Simulation summary

| Crystal | Space group | Case | Functional | Result |
|---|---|---|---|---|
| ZrTi<sub>2</sub>NbN<sub>4</sub> | R3m | (11-20) surface plane, film thickness 4.6 Å | PBEsol | vacuum work function 3.36 eV |
| LaBi2FeO6 | R3 | Ge substituting for Bi (6-fold site), 1 in 6 | PBEsol | a 5.754 Å; length of lattice vector c 14.84 Å; mean dopant–neighbour distance over the 6 closest atoms 1.984 Å; atomic volume change ΔΩ/Ω<sub>0</sub> -3.579 % |